Calculations on cubic Sr2Mg6RhIr (No. 225) with r²SCAN yield an interband ε2 (3 eV) of 12 and an interband ε2 (5 eV) of 3.6.

Calculations on monoclinic RhSnSb (No. 14) with r²SCAN yield an interband ε2 (3 eV) of 24 and an interband ε2 (5 eV) of 9.8.

With r²SCAN, we obtain for SrPd2InSn (P4/nmm) an interband ε2 (0.5 eV) of 78, an interband ε2 (0.75 eV) of 46, an interband ε2 (1 eV) of 26, an interband ε2 (1.25 eV) of 21, an interband ε2 (1.5 eV) of 14 and an interband ε2 (2 eV) of 7.1.

With r²SCAN, we obtain for tetragonal HfPd5Zn4 (No. 123) an interband ε2 (3 eV) of 7.9 and an interband ε2 (5 eV) of 7.5.

Calculations on Sn3BiAs4 (Cmmm) with r²SCAN+rVV10 yield an interband ε2 (3 eV) of 10 and an interband ε2 (5 eV) of 1.8.

Calculations on tetragonal Pd9Cu2In (No. 123) with r²SCAN yield an interband ε2 (3 eV) of 9.5 and an interband ε2 (5 eV) of 6.3.

With r²SCAN, we obtain for rhombohedral Sr2Au15Sb2 (No. 166) an interband ε2 (0.5 eV) of 101, an interband ε2 (0.75 eV) of 59, an interband ε2 (1 eV) of 46, an interband ε2 (1.25 eV) of 31, an interband ε2 (1.5 eV) of 24 and an interband ε2 (2 eV) of 15.

Calculations on trigonal AlCrAsO6 (No. 163) with r²SCAN+U yield an interband ε2 (3 eV) of 0.57 and an interband ε2 (5 eV) of 3.1.

With r²SCAN, we obtain for tetragonal Y2TiRh4As3 (No. 115) an interband ε2 (3 eV) of 16 and an interband ε2 (5 eV) of 8.5.

With r²SCAN, we obtain for HfRhPdGa (F-43m) an interband ε2 (0.5 eV) of 51, an interband ε2 (0.75 eV) of 27, an interband ε2 (1 eV) of 26, an interband ε2 (1.25 eV) of 25, an interband ε2 (1.5 eV) of 13 and an interband ε2 (2 eV) of 8.0.

With r²SCAN, we obtain for orthorhombic Ca3Zn2Ga3 (No. 63) an interband ε2 (3 eV) of 9.2 and an interband ε2 (5 eV) of 4.7.

With r²SCAN+rVV10, we obtain for monoclinic Y4Bi2AsTe (No. 10) an interband ε2 (3 eV) of 12 and an interband ε2 (5 eV) of 9.8.

Calculations on monoclinic Ca3Ag2Ge4 (No. 12) with r²SCAN yield an interband ε2 (3 eV) of 17 and an interband ε2 (5 eV) of 6.1.

With r²SCAN, we obtain for monoclinic Y6C2S (No. 12) an interband ε2 (0.5 eV) of 34, an interband ε2 (0.75 eV) of 21, an interband ε2 (1 eV) of 17, an interband ε2 (1.25 eV) of 15, an interband ε2 (1.5 eV) of 12 and an interband ε2 (2 eV) of 8.1.

Calculations on Sc2ZnAl3 (Pmm2) with r²SCAN yield an interband ε2 (0.5 eV) of 34, an interband ε2 (0.75 eV) of 32, an interband ε2 (1 eV) of 27, an interband ε2 (1.25 eV) of 27, an interband ε2 (1.5 eV) of 24 and an interband ε2 (2 eV) of 18.

With r²SCAN, we obtain for orthorhombic V3Fe5 (No. 65) an interband ε2 (0.5 eV) of 56, an interband ε2 (0.75 eV) of 47, an interband ε2 (1 eV) of 40, an interband ε2 (1.25 eV) of 31, an interband ε2 (1.5 eV) of 24 and an interband ε2 (2 eV) of 21.

Calculations on orthorhombic Co2AuZn3 (No. 65) with r²SCAN yield an interband ε2 (3 eV) of 14 and an interband ε2 (5 eV) of 8.1.

Calculations on SrPtP (P213) with r²SCAN yield an interband ε2 (3 eV) of 10 and an interband ε2 (5 eV) of 5.3.

Calculations on orthorhombic Mg8PdAu2 (No. 71) with r²SCAN yield an interband ε2 (0.5 eV) of 106, an interband ε2 (0.75 eV) of 57, an interband ε2 (1 eV) of 29, an interband ε2 (1.25 eV) of 19, an interband ε2 (1.5 eV) of 13 and an interband ε2 (2 eV) of 14.

Calculations on tetragonal Mg4PtAg3 (No. 123) with r²SCAN yield an interband ε2 (0.5 eV) of 68, an interband ε2 (0.75 eV) of 31, an interband ε2 (1 eV) of 23, an interband ε2 (1.25 eV) of 10, an interband ε2 (1.5 eV) of 9.2 and an interband ε2 (2 eV) of 10.

Calculations on rhombohedral Y3Pd8Cu (No. 160) with r²SCAN yield an interband ε2 (3 eV) of 12 and an interband ε2 (5 eV) of 7.1.

Calculations on monoclinic NaGe6As6 (No. 12) with r²SCAN yield an interband ε2 (0.5 eV) of 16, an interband ε2 (0.75 eV) of 9.2, an interband ε2 (1 eV) of 4.6, an interband ε2 (1.25 eV) of 3.1, an interband ε2 (1.5 eV) of 3.2 and an interband ε2 (2 eV) of 5.1.

Calculations on orthorhombic SrPdAl (No. 62) with r²SCAN yield an interband ε2 (0.5 eV) of 62, an interband ε2 (0.75 eV) of 46, an interband ε2 (1 eV) of 35, an interband ε2 (1.25 eV) of 26, an interband ε2 (1.5 eV) of 20 and an interband ε2 (2 eV) of 14.

Calculations on orthorhombic PdGeSe (No. 29) with r²SCAN yield an interband ε2 (3 eV) of 20 and an interband ε2 (5 eV) of 7.3.